NaBaSF (space group #129), +2.4% uniaxial strain parallel to [001] by RS-DDH -> calculated Eg^dir 5.294 eV
CsRbLi2Zn2O4 (space group #21), -2% uniaxial strain parallel to [001] by r2SCAN -> calculated Eg^dir 3.098 eV
Cd6TiO8 (space group Fm-3m) by PBEsol -> calculated Eg^dir 0.186 eV
ScAuS2 (space group #166) by vdW-DF3-opt1 -> calculated Eg^dir 1.659 eV